First-principles data

Formula  Symmetry  Method  in-plane ρλ product [10⁻¹⁶ Ω m²]  Bulk resistivity × MFP, c direction [10⁻¹⁶ Ω m²]  ν (Hill average)  Longitudinal acoustic velocity (polycrystalline average) [km/s]  Isotropic aggregate VS [km/s]  Elastic Debye temperature θD [K]
HfTa2CN2  I4mm  PBEsol  5.628  42.01  0.273  6.034  3.373  502.6
HfZrCSe  R3m  PBEsol  66.69  108.4  0.210  5.915  3.584  471.1